Calculated properties

N vacancy with added Cl near the SiO$_2$/GaN(1$\bar{1}$00) interface, GaN side of interface 1, d = 0.5 Å by DFT (r2SCAN) (remark: one site in one model; includes a wider rearrangement of the stack; not checked against measurements) => binding energy (positive if bound) relative to a free Cl atom (charge +2 before and after) 3.49 eV, binding energy (positive if bound) relative to a free Cl atom (Fermi level at mid-gap of GaN) 3.12 eV
oxygen vacancy with incorporated chlorine near the interface between amorphous La$_2$O$_3$ and the amorphous SiO$_2$ beneath it, distance from interface 1 into the amorphous La$_2$O$_3$: 1.8 Å by HISS (remark: one site in one model; a nearby site is lower; a lower state of another sort isn't counted; includes a wider rearrangement of the stack; not checked against measurements) => binding energy (positive if bound) relative to a free Cl atom (charge +1 before and after) 5.70 eV
Cl-decorated V_O near the interface between amorphous HfO$_2$ and monolayer WS$_2$, distance from interface 1 into the amorphous HfO$_2$: 1.1 Å by HSE06+D3(BJ) (remark: one site in one model; the defect moves or rebonds away from this site; a lower structure may be missing; not checked against measurements) => binding energy (positive if bound) relative to a free Cl atom (Fermi level at the VBM of monolayer WS2) 1.69 eV, binding energy (positive if bound) relative to a free Cl atom (Fermi level at mid-gap of monolayer WS2) 2.73 eV, binding energy (positive if bound) relative to a free Cl atom (Fermi level at the CBM of monolayer WS2) 3.76 eV